Computed values

compound  space group  theory  result
NaZn(CO3)2  R-3, #148  DFT (r2SCAN)  distance between the nearest carbon and oxygen atoms 1.28 Å; distance between the nearest zinc and oxygen atoms 2.08 Å; distance between the nearest sodium and oxygen atoms 2.37 Å
La3BeInS7  P6_3, #173  DFT (r2SCAN)  distance between the nearest beryllium and sulfur atoms 2.14 Å; distance between the nearest indium and sulfur atoms 2.59 Å; distance between the nearest lanthanum and sulfur atoms 2.79 Å
C14H8N2  P21/c  r2SCAN+rVV10  distance between the nearest carbon and hydrogen atoms 1.08 Å; distance between the nearest carbon and nitrogen atoms 1.16 Å; shortest C–C distance 1.38 Å
SrPd6Ga4  P-6m2, #187  DFT (r2SCAN)  distance between the nearest palladium and gallium atoms 2.52 Å; distance between the nearest strontium and palladium atoms 3.23 Å